[PBEsol] LaYHf2O7 (No. 74), +0.5% equibiaxial strain in (100): electron band mass = 0.66 m0
[PET-OMat-S (machine-learned potential)] W2MoCrN4 (Cm) (remark: without LO-TO splitting): highest optical phonon frequency at Γ = 640 cm-1
[CHGNet 0.3.0 (machine-learned potential)] BaSrMn2O6 (No. 194) (remark: not the ground state): volume per atom = 12.9 A^3/atom
[PBEsol] ordered Cd3P0.5As1.5 (No. 166): ΔH_f = 0.13 eV atom⁻¹